Computed values

Within r²SCAN, an O atom (bonded to 3 In; 3.26 Å from the defect) at two interstitial H from a split H2 (charge 0; as one H on metal and a hydroxyl; the metals nearest to either H are In at 1.8 Å, Zn at 2.3 Å, Zn at 2.4 Å, In at 2.8 Å and In at 2.8 Å) in amorphous indium-zinc oxide (5:1 In:Zn) (remark: not checked against measurements; a learned potential made the glass; with the core hole its sign may differ) is found to have an initial-state ΔBE(O 1s) vs. the O mean in the defect-free film of 0.31 eV and an initial-state O 1s core-level shift (CLS) from the same atom's binding energy in the pristine structure of -0.04 eV.
An O atom (bonded to 1 In and 2 Ga; 3.84 Å from the defect) at interstitial H (charge -1; as a hydroxyl; nearest metals Ga at 2.4 Å, Ga at 2.7 Å, In at 2.7 Å, Ga at 2.8 Å and In at 3.2 Å) in amorphous indium-gallium oxide (1:5 In:Ga) was studied in r²SCAN (remark: not checked against measurements; a learned potential made the glass; it may ionize in a larger cell; metals trap two of the electrons, and in HSE06 such forms are almost never as stable as charge +1; without the cell's charged background, about 0.2 eV higher per unit of positive charge; with the core hole its sign may differ), where its initial-state ΔBE(O 1s) vs. the O mean in the defect-free film equals -0.32 eV and its initial-state O 1s core-level shift (CLS) from the same atom's binding energy in the pristine structure equals 0.04 eV.